Computed values

Calculations on GeO8ScSiTa (#119) (+2.4% biaxial strain in the (001) plane) with GGA-PBEsol yield a calculated band gap of 3.66 eV.
With r²SCAN, we obtain for K2CdSiS4 (I-42m) an energy of formation of -1.04 eV per atom.
With r²SCAN, we obtain for La4NiO8 (#65) a volume of 13.8 Å³ per atom.
Calculations on CaAl2As2 (P63/mmc) with PET-OMat-S (machine-learned potential) yield an elastic constant C44 of 38.88 GPa, a Poisson's ratio (Hill average) of 0.209, a longitudinal speed of sound in a polycrystal of 5.740 km/s, a transverse speed of sound in a polycrystal of 3.480 km/s and an elastic Debye temperature of 398.6 K.
With HSE, we obtain for CuAs3O8 (C2/m) a calculated band gap of 0.75 eV.
With GFN1-xTB (tight binding), we obtain for AlPt8 (#139) a volume of 16.5 Å³ per atom.
Calculations on Ti2W10Al3Cu (Fmm2) (+4.5% biaxial strain in the (001) plane, other dimensions held) with HSE yield a density of states within about 0.4 eV of the Fermi level of 0.600 states/eV per atom, an energy relative to the unstrained cell of 101.8 meV/atom and a mean in-plane stress, positive in tension of 21.39 GPa.
With PET-OMat-S (machine-learned potential), we obtain for Fe2MnNi8 (#12) a shear modulus (Hill average) of 84.48 GPa, a Young's modulus (Hill average) of 218.1 GPa, a Poisson's ratio (Hill average) of 0.291, a longitudinal speed of sound in a polycrystal of 5.763 km/s, a transverse speed of sound in a polycrystal of 3.131 km/s and an elastic Debye temperature of 465.6 K.
With v2-sregTM, we obtain for SrSnTi2O6 (R3) (on the lattice of SrSnHf2O6) a hole mass (harmonic mean over directions) of 1.276 m_e.
With B3LYP, we obtain for CMgN2 (#166) (-1% uniaxial strain along [0001]) a calculated smallest direct gap of 6.267 eV.
Calculations on Ag5Pd3 (#10) with HSE03 yield a density of states within about 0.2 eV of the Fermi level of 0.270 states/eV per atom.
With PBEsol+DMFT, we obtain for CoPdS3 (#161) a largest lasting moment of a d shell in the paramagnet of 0.280 μB, a largest instantaneous moment of a d shell of 1.411 μB and a mass enhancement of the quasiparticles of 1.296.
With rev-vdW-DF2, we obtain for Nb2SSeTe2 (P3m1) (P3m1 order with 27% unlike pairs) a volume of 23.6 Å³ per atom.
With DFT-LDA, we obtain for MgTiO3 (R32) (R32 order with 12% unlike pairs) (remark: doubtful: it includes the strain energy of another functional's geometry) an energy relative to the R-3 order with 25% unlike pairs of 185.8 meV/atom.
With DFT-LDA, we obtain for NiRhF6 (P-3) (remark: doubtful: it includes the strain energy of another functional's geometry) an energy relative to the R-3 order of 11.52 meV/atom.
With GGA-PBEsol, we obtain for Bi2YInO6 (Pc) (remark: doubtful) a hole mass (harmonic mean over directions) of 1.880 m_e.